{"compound": "reaction MoHCp2* → MoH(Cp)* + (Cp)* on Si-terminated tetragonal MoSi2(112)", "method": "RPBE//rev-vdW-DF2", "intrinsic activation energy of the surface step, from the adsorbed reactant [eV]": 1.03}
{"compound": "a free-standing (001) film of 6 cation layers cut from polar orthorhombic (Pca21) HfO2", "system": "polar axis c, with 1 HF taken up on each face per 26 Å² cell, faces named by its polarization as cut", "method": "r2SCAN+rVV10", "remark": "not checked against measurements; the film left that phase as it relaxed, and what it became depends on the search", "average metal–fluorine bond distance for F bonded to 2 cations at the positively poled surface [Å]": 2.13, "average Bader charge of F_2c on the P+ surface [e]": -0.77, "average metal–oxygen bond distance for O bonded to 2 cations at the positively poled surface [Å]": 1.96, "average Bader charge of O_2c on the P+ surface [e]": -1.19, "average metal–oxygen bond distance for O bonded to 3 cations at the positively poled surface [Å]": 2.13, "average Bader charge of O_3c on the P+ surface [e]": -1.33}